Calculated properties

crystal  case  functional  remark  result
InAs (F-43m) with Hf replacing 3.12% of the In atoms (5.6×10²⁰ cm⁻³)  periodically repeated neutral impurity, at the pure host's r2SCAN+rVV10 lattice constants, SOC not included  TASK on r2SCAN geometries  not checked against measurements; dopant states pin the Fermi level, so the carrier count is an estimate  Fermi level above the conduction band edge (undoped host with as many electrons in rigid bands) 0.922 eV; density of states at the Fermi level (undoped host with as many electrons in rigid bands) 4.4e+20 per eV per cm³
H-doped InGaZnO$_4$ (R3m, 1% of O sites, 4.9×10²⁰ cm⁻³)  Ga and Zn each in their own layers, supercell of neutral dopants, dopant site with 1 Ga and 3 Zn nearest neighbors, lattice constants from undoped r2SCAN, SOC not included  r2SCAN meta-GGA  not checked against measurements  Fermi level above the conduction band edge 0.721 eV
W-doped InGaZnO$_4$ (R3m, 4% of Ga sites, 4.9×10²⁰ cm⁻³)  Ga and Zn in separate layers, periodic neutral dopants, undoped r2SCAN lattice, site symmetry 3m, no SOC  LAK on r2SCAN geometries  not checked against measurements; another form is close in energy, and other methods may prefer it  Fermi level above the conduction band edge 0.751 eV
Zn2SnO4 (P4122) with Sb on 12.5% of the Sn sites (1.5×10²¹ cm⁻³)  periodic array of neutral dopants, at the undoped r2SCAN lattice, no spin-orbit coupling  LAK on r2SCAN geometries  not checked against measurements  Fermi level above the conduction band edge (undoped host with as many electrons in rigid bands) 1.361 eV; density of states at the Fermi level (undoped host with as many electrons in rigid bands) 2.2e+21 per eV per cm³
niobium-doped cubic SrTiO$_3$ (space group Pm-3m), 12.5% Ti-site substitution, 2.1×10²¹ cm⁻³  periodic dopants in charge state q = 0, undoped lattice parameters from r2SCAN, w/o SOC  TASK on r2SCAN geometries  not checked against measurements; forms that distort the whole host were lower  Fermi level above the conduction band edge (undoped host with as many electrons in rigid bands) 0.203 eV; density of states at the Fermi level (undoped host with as many electrons in rigid bands) 1.7e+22 per eV per cm³
iodine-doped In$_2$O$_3$ (Ia-3) with [I_O] = 1.9×10²¹ cm⁻³ (4.17% of that sublattice)  periodic dopants in charge state q = 0, undoped lattice parameters from r2SCAN, w/o SOC  LAK on r2SCAN geometries  not checked against measurements  Fermi level above the conduction band edge (undoped host with as many electrons in rigid bands) 1.654 eV; density of states at the Fermi level (undoped host with as many electrons in rigid bands) 2.4e+21 per eV per cm³
InAlP$_2$(P-4m2):S_P 1.56%, 3.4×10²⁰ cm⁻³  ordered alloy, neutral dopants in a periodic supercell, undoped r2SCAN lattice parameters, without SOC  LAK on r2SCAN geometries  not checked against measurements  Fermi level above the conduction band edge (undoped host with as many electrons in rigid bands) 0.172 eV; density of states at the Fermi level (undoped host with as many electrons in rigid bands) 3.7e+21 per eV per cm³
MgZnO2 (Pmc21) with In on 3.12% of the Mg sites (6.6×10²⁰ cm⁻³)  ordered alloy, periodic array of neutral dopants, at the undoped r2SCAN lattice, no spin-orbit coupling  TASK on r2SCAN geometries  not checked against measurements  Fermi level above the conduction band edge 0.557 eV
Ge-doped InGaZnO$_4$ (R3m, 4% of Ga sites, 4.9×10²⁰ cm⁻³)  layered Ga/Zn ordering, periodically repeated neutral impurities, r2SCAN lattice of the pure host crystal, spin-orbit coupling not included  TASK on r2SCAN geometries  not checked against measurements  Fermi level above the conduction band edge 0.715 eV
R-3c α-Ga$_2$O$_3$ with 1.56% Sn_Ga (Sn concentration 6.5×10²⁰ cm⁻³)  periodic dopants in charge state q = 0, undoped lattice parameters from r2SCAN, w/o SOC  LAK on r2SCAN geometries  not checked against measurements  Fermi level above the conduction band edge 0.851 eV
cubic BN (F-43m) with Sn on 1.56% of the B sites (1.3×10²¹ cm⁻³)  periodic array of neutral dopants, at the undoped r2SCAN lattice, no spin-orbit coupling  LAK on r2SCAN geometries  not checked against measurements  Fermi level above the conduction band edge (undoped host with as many electrons in rigid bands) 0.467 eV; density of states at the Fermi level (undoped host with as many electrons in rigid bands) 4.5e+21 per eV per cm³
Ga_Zn-doped MgZnO$_2$ (Pmc21) at 6.25% site fraction, 1.3×10²¹ Ga/cm³  ordered alloy, neutral dopants in a periodic supercell, undoped r2SCAN lattice parameters, without SOC  TASK on r2SCAN geometries  not checked against measurements  Fermi level above the conduction band edge (undoped host with as many electrons in jellium) 1.032 eV
AlP (F-43m) with Si on 6.25% of the Al sites (1.5×10²¹ cm⁻³)  periodic array of neutral dopants, at the undoped r2SCAN lattice, no spin-orbit coupling  r2SCAN meta-GGA  not checked against measurements  Fermi level above the conduction band edge (undoped host with as many electrons in rigid bands) 0.517 eV; density of states at the Fermi level (undoped host with as many electrons in rigid bands) 5.4e+21 per eV per cm³
crystalline AlP (F-43m) containing 6.25 Ge_Al impurities per hundred Al sites (1.5×10²¹ cm⁻³)  periodic dopants in charge state q = 0, undoped lattice parameters from r2SCAN, w/o SOC  HSE06 on r2SCAN geometries  not checked against measurements  Fermi level above the conduction band edge (undoped host with as many electrons in rigid bands) 0.534 eV; density of states at the Fermi level (undoped host with as many electrons in rigid bands) 5.2e+21 per eV per cm³
Zn$_2$SnO$_4$ (P$_{4122}$) with W at 1.5×10²¹ cm⁻³ on 6.25% of Zn sites  r2SCAN cell dimensions of the dopant-free crystal, periodic neutral dopants on 6-coordinate sites with O ligands, local point group 2, spin-orbit effects excluded  LAK on r2SCAN geometries  not checked against measurements  Fermi level above the conduction band edge 1.381 eV
CdS:Cl (wurtzite, P6₃mc) with Cl replacing 2.78% of the S atoms (5.5×10²⁰ cm⁻³)  periodically repeated neutral impurity, at the pure host's r2SCAN+rVV10 lattice constants, SOC not included  HSE06 on r2SCAN geometries  not checked against measurements  Fermi level above the conduction band edge (undoped host with as many electrons in jellium) 0.972 eV
Zn$_2$SnO$_4$ (P$_{4122}$) with Ga at 1.5×10²¹ cm⁻³ on 6.25% of Zn sites  r2SCAN cell dimensions of the dopant-free crystal, periodic neutral dopants on 6-coordinate sites with O ligands, local point group 2, spin-orbit effects excluded  LAK on r2SCAN geometries  not checked against measurements; another form is close in energy, and other methods may prefer it  Fermi level above the conduction band edge 1.366 eV
chlorine-doped cubic SrTiO$_3$ (space group Pm-3m), 4.17% O-site substitution, 2.1×10²¹ cm⁻³  periodic dopants in charge state q = 0, undoped lattice parameters from r2SCAN, w/o SOC  TASK on r2SCAN geometries  not checked against measurements; forms that distort the whole host were lower; the Fermi level is uncertain  Fermi level above the conduction band edge 0.177 eV
Si-substituted InAlP$_2$ (P-4m2, 3.12% of Al atoms replaced, dopant density 3.4×10²⁰ cm⁻³)  ordered alloy, neutral dopants in a periodic supercell, undoped r2SCAN lattice parameters, without SOC  TASK on r2SCAN geometries  not checked against measurements  Fermi level above the conduction band edge (undoped host with as many electrons in rigid bands) 0.064 eV; density of states at the Fermi level (undoped host with as many electrons in rigid bands) 2.7e+21 per eV per cm³
tetragonal SnO$_2$ (P42/mnm) doped with 5.7×10²⁰ cm⁻³ Br (1.04% of the O sites)  periodically arranged neutral dopants, cell fixed to the undoped r2SCAN one, site point group mm2, spin-orbit interaction omitted  LAK on r2SCAN geometries  not checked against measurements; another form is close in energy, and other methods may prefer it  Fermi level above the conduction band edge (undoped host with as many electrons in rigid bands) 0.861 eV; density of states at the Fermi level (undoped host with as many electrons in rigid bands) 1.2e+21 per eV per cm³
SrTiO$_3$ in the cubic Pm-3m structure with 3.7% of the Sr atoms replaced by La (6.2×10²⁰ cm⁻³)  periodic dopants in charge state q = 0, undoped lattice parameters from r2SCAN, w/o SOC  r2SCAN meta-GGA  not checked against measurements; forms that distort the whole host were lower  Fermi level above the conduction band edge (undoped host with as many electrons in rigid bands) 0.112 eV; density of states at the Fermi level (undoped host with as many electrons in rigid bands) 9.3e+21 per eV per cm³
I-doped wurtzite CdS (P6₃mc) with 6.25% of the S sites replaced by I (1.2×10²¹ cm⁻³)  periodically repeated neutral impurity, at the pure host's r2SCAN+rVV10 lattice constants, SOC not included  HSE06 on r2SCAN geometries  not checked against measurements  Fermi level above the conduction band edge 1.382 eV
B-doped InGaZnO$_4$ (R3m, 6.25% of Zn sites, 7.7×10²⁰ cm⁻³)  crystal with separate Ga and Zn layers, neutral dopants in a periodic supercell, undoped r2SCAN lattice parameters, C$_s$ site symmetry, without SOC  LAK on r2SCAN geometries  not checked against measurements; another form is close in energy, and other methods may prefer it  Fermi level above the conduction band edge 0.965 eV
Ti-doped InGaZnO$_4$ (R3m, 4% of Zn sites, 4.9×10²⁰ cm⁻³)  layered Ga/Zn ordering, periodically repeated neutral impurities, r2SCAN lattice of the pure host crystal, spin-orbit coupling not included  LAK on r2SCAN geometries  not checked against measurements  Fermi level above the conduction band edge (undoped host with as many electrons in rigid bands) 1.107 eV; density of states at the Fermi level (undoped host with as many electrons in rigid bands) 1.7e+21 per eV per cm³
Sn-doped InGaZnO$_4$ (R3m, 4% of Zn sites, 4.9×10²⁰ cm⁻³)  layered Ga/Zn ordering, periodically repeated neutral impurities, r2SCAN lattice of the pure host crystal, spin-orbit coupling not included  LAK on r2SCAN geometries  not checked against measurements  Fermi level above the conduction band edge (undoped host with as many electrons in jellium) 1.109 eV
Zn$_2$SnO$_4$ (P$_{4122}$) with Sb/(Sb+Zn) = 3.12% (7.7×10²⁰ cm⁻³)  r2SCAN cell dimensions of the dopant-free crystal, periodic neutral dopants on 4-coordinate sites with O ligands, local point group 2, spin-orbit effects excluded  TASK on r2SCAN geometries  not checked against measurements  Fermi level above the conduction band edge (undoped host with as many electrons in jellium) 0.893 eV
InSb (F-43m) with S replacing 6.25% of the Sb atoms (9.0×10²⁰ cm⁻³)  periodically repeated neutral impurity, at the pure host's r2SCAN+rVV10 lattice constants, SOC not included  HSE06 on r2SCAN geometries  not checked against measurements; the Fermi level is uncertain; the sampled k-points may miss some valleys  Fermi level above the conduction band edge 1.219 eV
SrTiO$_3$ in the cubic Pm-3m structure with 1.23% of the O atoms replaced by H (6.2×10²⁰ cm⁻³)  periodic dopants in charge state q = 0, undoped lattice parameters from r2SCAN, w/o SOC  r2SCAN meta-GGA  not checked against measurements  Fermi level above the conduction band edge 0.108 eV
InGaZnO$_4$:Sb (R3m, 11.1% substitution on the Zn site, [Sb] = 1.4×10²¹ cm⁻³)  crystal with separate Ga and Zn layers, neutral dopants in a periodic supercell, undoped r2SCAN lattice parameters, C$_s$ site symmetry, without SOC  TASK on r2SCAN geometries  not checked against measurements; another form is close in energy, and other methods may prefer it  Fermi level above the conduction band edge (undoped host with as many electrons in jellium) 1.262 eV